DFT results

Within DFT-LDA, substitutional Ge on the Al site in cubic RuCuAl2 [Fm-3m, cubic] (substituted fraction x = 1/16) is found to have a near-Fermi-level density of states (DOS, window half-width ≈ 0.4 eV) of 0.408 states/eV per atom.
orthorhombic LaYPt4Ni6 [Immm, orthorhombic] was studied in r2SCAN+rVV10, where its near-Fermi-level density of states (DOS, window half-width ≈ 0.4 eV) equals 0.783 states/eV per atom, its spin polarization around the Fermi energy equals -44.56 % and its maximum atom-resolved spin moment equals 0.643 μ_B.
Substitutional Zr on the Y site in tetragonal LaYPd6 [P4/mmm, tetragonal] (substituted fraction x = 1/4) was studied in DFT (PBEsol), where its near-Fermi-level density of states (DOS, window half-width ≈ 0.4 eV) equals 0.380 states/eV per atom.
CaLa2InO [P4/mmm] was studied in HISS, where its near-Fermi-level density of states (DOS, window half-width ≈ 0.4 eV) equals 0.407 states/eV per atom.
A neutral Ba interstitial in Ba2Pd3AgSb4 [P-4m2] (30-atom cell) was studied in HSE06 hybrid DFT, where its near-Fermi-level density of states (DOS, window half-width ≈ 0.4 eV) equals 0.363 states/eV per atom.
Within r2SCAN meta-GGA, substitutional Ni on the Pd site (site 2 of 5) in tetragonal Pd12AuBi3 [P4/mmm, tetragonal] (substituted fraction x = 1/24) is found to have a near-Fermi-level density of states (DOS, window half-width ≈ 0.4 eV) of 0.488 states/eV per atom.
trigonal HfSTe [P3m1, trigonal] was studied in DFT-LDA, where its near-Fermi-level density of states (DOS, window half-width ≈ 0.4 eV) equals 0.247 states/eV per atom.
Zr substituting for Y in Y2Au3Ga4Al [C222] (1 in 6) was studied in optB88-vdW, where its near-Fermi-level density of states (DOS, window half-width ≈ 0.4 eV) equals 0.367 states/eV per atom.
rhombohedral Sr2PtPd3 [R-3m, rhombohedral] was studied in rev-vdW-DF2, where its near-Fermi-level density of states (DOS, window half-width ≈ 0.4 eV) equals 0.509 states/eV per atom.
Substitutional Sn on the Cu site in cubic Pt7Cu [Fm-3m, cubic] (substituted fraction x = 1/4) was studied in HSE06 hybrid DFT (remark: doubtful), where its near-Fermi-level density of states (DOS, window half-width ≈ 0.4 eV) equals 0.834 states/eV per atom.
Within HSE06 hybrid DFT, a neutral Ge vacancy (site 5 of 7) in Sn3Ge7Si2 [Cm] (36-atom cell) is found to have a near-Fermi-level density of states (DOS, window half-width ≈ 0.4 eV) of 0.150 states/eV per atom.
A neutral Au vacancy (10-fold site) in hexagonal Au4Ag7 [P-6m2, hexagonal] (33-atom simulation cell) was studied in r2SCAN+SOC, where its near-Fermi-level density of states (DOS, window half-width ≈ 0.4 eV) equals 0.271 states/eV per atom.
Within HSEsol, cubic Sr6Mg2N [Fm-3m, cubic] is found to have a near-Fermi-level density of states (DOS, window half-width ≈ 0.4 eV) of 0.785 states/eV per atom.
Within DFT (PBEsol), substitutional Pb on the Sr site (site 3 of 3) in tetragonal Sr7Bi3O2 [I4/mmm, tetragonal] (substituted fraction x = 1/14) is found to have a near-Fermi-level density of states (DOS, window half-width ≈ 0.4 eV) of 0.308 states/eV per atom.
Within BEEF-vdW, substitutional N on the Se site in tetragonal La5GaSe4 [I4/m, tetragonal] (substituted fraction x = 1/12) is found to have a near-Fermi-level density of states (DOS, window half-width ≈ 0.4 eV) of 0.542 states/eV per atom.
Substitutional Sc on the Sr site in tetragonal SrCaAg2 [P4/mmm, tetragonal] (substituted fraction x = 1/8) was studied in HSE06 hybrid DFT, where its near-Fermi-level density of states (DOS, window half-width ≈ 0.4 eV) equals 0.601 states/eV per atom.
Within DFT-LDA, substitutional Sb on the Si site in linzhiite (iron disilicide) (substituted fraction x = 1/36) is found to have a near-Fermi-level density of states (DOS, window half-width ≈ 0.4 eV) of 0.464 states/eV per atom.
Within HSE06 hybrid DFT, a neutral Se vacancy (site 1 of 3) in W3VS5Se3 [Pm] (24-atom cell) is found to have a near-Fermi-level density of states (DOS, window half-width ≈ 0.4 eV) of 0.213 states/eV per atom.
Within DFT (PBEsol), neutral Mg on the Cu site in cubic MgScNiCu [F-43m, cubic] (32-atom simulation cell) is found to have a near-Fermi-level density of states (DOS, window half-width ≈ 0.4 eV) of 0.664 states/eV per atom.
A neutral C interstitial in monoclinic Ag5Al7 [Pm, monoclinic] (24-atom simulation cell) was studied in HSE06 hybrid DFT, where its near-Fermi-level density of states (DOS, window half-width ≈ 0.4 eV) equals 0.247 states/eV per atom.
Within HSE06 hybrid DFT, substitutional Si on the Sn site in tetragonal ZrNbSn [I4/mmm, tetragonal] (substituted fraction x = 1/10) is found to have a near-Fermi-level density of states (DOS, window half-width ≈ 0.4 eV) of 0.452 states/eV per atom.
trigonal TiPtTe4 [P-3m1, trigonal] was studied in optB88-vdW, where its near-Fermi-level density of states (DOS, window half-width ≈ 0.4 eV) equals 0.523 states/eV per atom.
Within r2SCAN+rVV10, monoclinic Ta6CoC3S6 [C2/m, monoclinic] is found to have a near-Fermi-level density of states (DOS, window half-width ≈ 0.4 eV) of 0.275 states/eV per atom, a spin polarization around the Fermi energy of -9.54 % and a maximum atom-resolved spin moment of 1.790 μ_B.
monoclinic PdAu2Sn4 [C2/m, monoclinic] was studied in SG4, where its near-Fermi-level density of states (DOS, window half-width ≈ 0.4 eV) equals 0.413 states/eV per atom.
Within r2SCAN-L, rhombohedral RhPd3As8 [R-3, rhombohedral] is found to have a near-Fermi-level density of states (DOS, window half-width ≈ 0.4 eV) of 0.342 states/eV per atom.
A neutral Zn vacancy in tetragonal Ni9Zn2Sb [P4/mmm, tetragonal] (48-atom simulation cell) was studied in DFT (PBEsol), where its near-Fermi-level density of states (DOS, window half-width ≈ 0.4 eV) equals 1.119 states/eV per atom, its spin polarization around the Fermi energy equals -31.33 %, its total spin moment ms of the cell equals 10.7 μ_B and its maximum atom-resolved spin moment equals 0.544 μ_B.
Within HSE06 hybrid DFT, rhombohedral Zr5C3N2 [R-3m, rhombohedral] is found to have a near-Fermi-level density of states (DOS, window half-width ≈ 0.4 eV) of 0.189 states/eV per atom.
Neutral Ca on the Pd site (5-fold site) in tetragonal Ca2Pd3AgSb4 [P-4m2, tetragonal] (30-atom simulation cell) was studied in DFT-LDA, where its near-Fermi-level density of states (DOS, window half-width ≈ 0.4 eV) equals 0.417 states/eV per atom.
Within r2SCAN+SOC, substitutional Pd on the Cu site in orthorhombic Ba2CuO3 [Immm, orthorhombic] (substituted fraction x = 1/5) is found to have a near-Fermi-level density of states (DOS, window half-width ≈ 0.4 eV) of 0.102 states/eV per atom.
Within r2SCAN meta-GGA, substitutional Au on the Al site in trigonal Co2AlSi2 [P-3m1, trigonal] (substituted fraction x = 1/6) is found to have a near-Fermi-level density of states (DOS, window half-width ≈ 0.4 eV) of 0.369 states/eV per atom.
Within DFT (PBEsol), a neutral Sc vacancy in ScSe [P63/mmc] (32-atom cell) is found to have a near-Fermi-level density of states (DOS, window half-width ≈ 0.4 eV) of 0.448 states/eV per atom.
tetragonal LaRhAl5 [P4/mmm, tetragonal] was studied in mBEEF, where its near-Fermi-level density of states (DOS, window half-width ≈ 0.4 eV) equals 0.287 states/eV per atom.